Simulation summary

At the SevenNet-0 (machine-learned potential) level, TaPt3Ni (C2/c) shows a formation energy from the elements of -0.56 eV per atom. According to mTASK, a sheet of CoFCl (P21/m) (2 layers) has a conduction band minimum below the vacuum level of 3.68 eV. At the SCAN+rVV10 level, a gold dopant on a platinum site (next to 1 Al, 7 Pt and 4 Zn) in intermetallic Pt₅Zn₂Al (Pbam) (1 in 20) (remark: doubtful: it includes the strain energy of another functional's geometry) shows a substitution energy E_sub of 0.40 eV. At the WC level, Cd substituting for Mg in MgRhZn (I4mm) (1 in 9) shows a density of electronic states g(E) within roughly 0.4 eV on either side of the Fermi level of 0.297 states/eV per atom. According to MACE-MPA-0 (machine-learned potential), Cs3TlCd2Ti2O8 (P-4) has a formation energy from the elements of -2.06 eV per atom. According to MACE-MPA-0 (machine-learned potential), Si substituting for N (3-fold site) in SrN6 (Fddd) (1 in 36) has a substitution energy E_sub of 2.34 eV. At the DFT (r2SCAN) level, In₇HgP₄As₄ (P1) (far pair) shows an a-axis lattice constant of 8.486 Å, a b of 8.484 Å, a unit-cell parameter c of 12.70 Å and a minimum distance between the two mercury atoms of 7.175 Å. At the rev-vdW-DF2 level, Bi₂TeSe₃Cl₈ (P1) shows a formation energy from the elements of -0.75 eV per atom. According to PBEsol+DMFT, a (110)-oriented surface of Cs₂TlMnCl₆ (cesium thallium manganese chloride) (Fm-3m) (7.5 Å film) has a calculated Eg of 0.81 eV. At the HSE12s level, a film, in (100) orientation, of intermetallic Fe₂CoPdNi₂ (about 11 Å thick (on the ordered crystal's own axes)) shows a calculated Eg of 0.00 eV. According to DFT (PBEsol), Hf6InGaN (F-43m) has a density of electronic states g(E) within roughly 0.4 eV on either side of the Fermi level of 0.774 states/eV per atom, a Voigt–Reuss–Hill shear modulus of 45.95 GPa, a Young's modulus (Voigt–Reuss–Hill average) of 124.3 GPa, a frequency of the highest optical mode at Γ in the computed cell of 502.1 cm^-1, a Hf₆In₂N–Hf₆Ga₂N mixing energy (Fm-3m endmembers as reference) of 7.551 meV per atom and a Poisson's ratio from the Hill-averaged bulk and shear moduli of 0.352. At the hybrid DFT (HSE06) level, Ca7Mg2SN5 (P1) (middle pair) shows a calculated maximum gap around the Fermi energy of 1.295 eV and a calculated energy of the lowest unoccupied state relative to the highest occupied state of 0.861 eV. At the DFT (PBEsol) level, the (001) surface of FeSb2 (Pnnm) (6.2 Å film) (remark: doubtful: the average over energy may be far from the value at the Fermi level itself, and can even change the other way) shows a density of electronic states g(E) within roughly 0.2 eV on either side of the Fermi level of 0.939 states/eV per atom. According to DFT (r2SCAN), a nickel dopant on a cobalt site in intermetallic RuCo₂CuAl₄ (C2/m) (1 in 8) has a density of electronic states g(E) within roughly 0.4 eV on either side of the Fermi level of 0.364 states/eV per atom. At the hybrid DFT (HSE06) level, Ta₂WGe₃Si₃ (001) (C2) (19.8 Å film) shows a calculated Eg of 0.00 eV. At the DFT (PBEsol) level, intermetallic Zr₈Sn (110) (I4/mmm) (6.8 Å film) shows an E_surf of 1.79 J/m2. According to HSEsol, platinum digermanide (Pnnm) has a density of electronic states g(E) within roughly 0.4 eV on either side of the Fermi level of 0.297 states/eV per atom. At the r²SCAN+D3(BJ) level, bismuth(I) bromide (P-1) shows an a-axis lattice constant of 4.247 Å, a b of 7.084 Å and a unit-cell parameter c of 19.59 Å. At the DFT (r2SCAN) level, intermetallic SrZn₃ (11-20) (R-3m) (8.6 Å film) shows an average nearest-neighbor distance of 2.711 Å, a vertical distance between the film's topmost and bottommost nuclei of 6.853 Å and a separation of the closest pair of atoms of 2.531 Å. According to PET-OMat-S (machine-learned potential), intermetallic Ta₂VRh₃Ni₆ (C2/m) has a Voigt–Reuss–Hill shear modulus of 105.0 GPa, a Young's modulus (Voigt–Reuss–Hill average) of 271.8 GPa, a frequency of the highest optical mode at Γ in the computed cell of 254.1 cm^-1, a VRhNi₂–TaRhNi₂ mixing energy (P4/mmm endmembers as reference) of 6.309 meV per atom, a Poisson's ratio from the Hill-averaged bulk and shear moduli of 0.294 and an isotropic aggregate VP of 5.580 km s⁻¹. According to DFT (PBEsol), Pb2Sn2SeTe3 (Cmmm) has a volume per atom of 31.1 Å³ per atom. At the DFT (r2SCAN) level, intermetallic PtPd (11-20) (P-6m2) (12.2 Å film) (remark: doubtful) shows a density of electronic states g(E) within roughly 0.2 eV on either side of the Fermi level of 1.816 states/eV per atom. At the N12-SX level, In₆GaPAs₆ (R3m) shows a calculated maximum gap around the Fermi energy of 0.423 eV and a calculated energy of the lowest unoccupied state relative to the highest occupied state of 0.423 eV. At the hybrid DFT (HSE06) level, an arsenic dopant on a germanium site (site 1 of 3) in La₂Ni₃AlGe₄ (lanthanum nickel aluminum germanide) (C222) (1 in 12) shows a substitution energy E_sub of -0.38 eV.